{"formula": "Ge3PbC4", "sg": "Pm, No. 6", "xc": "MACE-MPA-0 (machine-learned potential)", "E_form [eV/atom]": 0.8}
{"formula": "In2O3", "sg": "C2/m", "xc": "PBEsol", "me* [m_0]": 0.12, "experiment": "In2O3 (Ia-3): electron mass 0.3 m_e (density-of-states)"}
{"formula": "KIn2GaI4", "sg": "P2/m", "xc": "GAM", "calculated band-gap energy [eV]": 2.0}
{"formula": "Hf3ZrS7Se", "sg": "P3m1, No. 156", "xc": "r2SCAN+D3(BJ)", "cell volume per atom [A^3/atom]": 23}
{"formula": "VAu3", "sg": "Pm-3m, No. 221", "case": "constrained to the VRh3 lattice", "xc": "PBEsol", "bulk modulus B [GPa]": 473}
{"formula": "MgAl2GeO6", "sg": "P-3m1, No. 164", "case": "biaxially strained by -1.6% in the (0001) plane", "xc": "LDA", "cell volume per atom [A^3/atom]": 10}
{"formula": "C2H5N11O2", "sg": "P-1, No. 2", "case": "under an applied pressure of 3 GPa", "xc": "M05-2X", "calculated smallest valence-to-conduction band gap at the same k-point [eV]": 6.058}
{"formula": "wurtzite indium monoantimonide", "sg": "P63mc, No. 186", "case": "+2.4% uniaxial strain parallel to [0001]", "xc": "LDA", "strain energy per atom [meV per atom]": 4.343, "σ (uniaxial, tension positive) [GPa]": 1.953}
{"formula": "Sc3CuSiS7", "sg": "P63, No. 173", "xc": "r²SCAN", "cell volume per atom [A^3/atom]": 18}
{"formula": "GaAl3BN5", "sg": "Cm, No. 8", "xc": "r²SCAN", "E_form [eV/atom]": -1.2}
{"formula": "Hf3Ni4", "sg": "I4/mmm, No. 139", "xc": "MACE-MPA-0 (machine-learned potential)", "C44 [GPa]": 62.00, "Poisson's ratio νH in the Hill approximation": 0.304, "aggregate compressional wave velocity VP [km/s]": 4.138, "shear sound speed (polycrystalline) [km/s]": 2.195, "θD^el [K]": 292.5}
{"formula": "RbMg4As3", "sg": "P4/mmm", "xc": "LDA", "remark": "doubtful", "me* [m_0]": 0.44}
{"formula": "Be2Pb2SSe3", "sg": "P3m1, No. 156", "xc": "MACE-MPA-0 (machine-learned potential)", "remark": "without LO-TO splitting", "highest-frequency Γ mode without LO–TO splitting [cm⁻¹]": 483}
{"formula": "pentaniobium trisilicide", "sg": "I4/mcm, No. 140", "case": "biaxially strained by -2.4% in the (110) plane", "xc": "r²SCAN", "mean density of states in a window of roughly ±0.4 eV centred on EF [states/eV per atom]": 0.388, "strain energy per atom [meV per atom]": 25.02, "average in-plane normal stress (+ tensile, − compressive) [GPa]": -10.79}
{"formula": "Cu4Ag2PdIn3Sn2", "sg": "Pm, No. 6", "case": "+2% uniaxial strain parallel to [001]", "xc": "PET-MAD-S 1.6 (machine-learned potential)", "cell volume per atom [A^3/atom]": 20}
{"formula": "ScTe2", "sg": "Immm", "case": "+1% uniaxial strain along [010]", "xc": "SevenNet-l3i5 (machine-learned potential)", "cell volume per atom [A^3/atom]": 28}